Formula & Space group & System & Method & Remark & Result \\
\hline
Co4AgRu5 & P4/mmm, tetragonal & +2% [100] uniaxial strain & SevenNet-0 (machine-learned potential) & - & volume 13.0 Å³ per atom \\
Ta5CuAl4 & P4/mmm, tetragonal & - & hybrid DFT (HSE06) & doubtful: it includes the strain energy of another functional's geometry & formation energy -0.21 eV per atom \\